DFT results

amorphous SiO2 with 4.1 OH per nm², C atom (in C2H5OSi; bonded to 3 H and C) of the adsorbed product of the step O-H* + (O)2Si(OEt)2* → (O)3Si(OEt)* + EtOH (earlier: Si(OEt)4 binds at O-H and loses OEt as EtOH, then the grafted group loses OEt as EtOH to another O-H), coverage 0.69 per nm²; r²SCAN+rVV10 (remark: one small patch, and a learned potential made the glass; the surface is metastable, as it has a lower form; the product may have lower forms); C-H bond distance 1.09 Å; internuclear distance of the carbon-carbon bond 1.51 Å; z coordinate relative to the highest non-hydrogen atom of the slab without adsorbate 3.0 Å